Simulation summary

We ran GGA-PBE on the (100) surface plane of WRuN in #129 (7.1 Å film) and found that its γ_surf is 2.60 J/m^2.

We ran SevenNet-l3i5 (machine-learned potential) on the (100) surface plane of InBi (indium bismuthide) in #129 (9.8 Å film) and found that its γ_surf is 0.27 J/m^2.

We ran GGA-PBE on the (001) surface plane of B20 manganese monogermanide (7.1 Å film) and found that its γ_surf is 1.29 J/m^2.

We ran r2SCAN+D3(BJ) on the (11-20) surface plane of CuPt-ordered GaInAs2 (4.2 Å film) (remark: doubtful: it includes the strain energy of another functional's geometry) and found that its γ_surf is 0.60 J/m^2.